First-principles data

Ba-Pt-Al compound BaPtAl₆ (space group P4/mmm); DFT-PBEsol; density of electronic states g(E) within roughly 0.4 eV on either side of the Fermi level: 0.310 states/eV per atom
ZrHf₃CN₂ (space group R3m), (112̄0) surface, 8.0 Å film; MACE-MPA-0 (machine-learned potential); γ_surf: 2.19 J/m²
Ba-Al compound Ba₃Al₅ (space group P6₃/mmc), In_Al defect (3-fold site), 1 in 20; WC; density of electronic states g(E) within roughly 0.4 eV on either side of the Fermi level: 0.498 states/eV per atom
ordered Ta₂.₅Nb₀.₅Rh (space group P4̄m2), V_Rh⁰ defect, 32-atom cell; DFT-r2SCAN; density of electronic states g(E) within roughly 0.4 eV on either side of the Fermi level: 0.737 states/eV per atom
Y2S2Se (space group Immm), Cl substituting for S, 1 in 14; DFT-PBEsol; substitution energy: 0.27 eV
Pt2SSe3 (space group Pm), sheet, 1 layer; vdW-DF2 (remark: doubtful: it includes the strain energy of another functional's geometry); formation energy: -0.16 eV per atom
Pd3Sn (space group I4/mmm), (100) surface, 6.1 Å film; SevenNet-l3i5 (machine-learned potential); γ_surf: 1.14 J/m²
YSc2N3 (space group Cmcm); DFT-HSE06; unit-cell parameter a: 11.43 Å; lattice parameter b: 6.567 Å; lattice parameter c: 4.650 Å
MnBiS2Cl (space group Pnma), (010) surface, 3.8 Å film; DFT-PBEsol (remark: not the ground state); total magnetic moment per atom: 1.00 μB per atom
scandium telluride Sc₂Te₃ (space group R3̄), (112̄0) surface, 7.0 Å film; DFT-HSE06; ionization potential (IP): 6.09 eV
BaAgBiS3 (space group P21/m); PET-OMAD-S+D3(BJ) (machine-learned potential); minimum optical phonon frequency ω_min at the Γ point (imaginary modes negative): 36.12 cm^-1
Sr-Ir compound Sr₂Ir (space group Fm3̄m); DFT-HSE06; density of electronic states g(E) within roughly 0.2 eV on either side of the Fermi level: 0.806 states/eV per atom; avg. Fermi velocity v_F: 4.049 10⁵ m/s